First-principles data

wurtzite GaN (P6_3mc, No. 186), Sc_Ga-B_Ga pair, charge +1, spin 1/2, about Cs symmetry, nucleus: Ga with 4 N at 1.94 to 1.95 Å, 3.49 Å from the atom with the most spin by HSE06 (remark: the isotropic part lacks core polarization) → isotropic ⁶⁹Ga hyperfine coupling a -9.01 MHz, axial ⁶⁹Ga hyperfine coupling b (A∥ = a + 2b) 0.47 MHz